First-principles data

Y2Ag2SiGe [P-3m1], (2,2) superlattice by HISS -> calculated energy band gap 0.00 eV
HfTiZr2S2Se6 [Pm], (1,1) superlattice by rev-vdW-DF2 -> cell volume per atom 23.6 Å^3/atom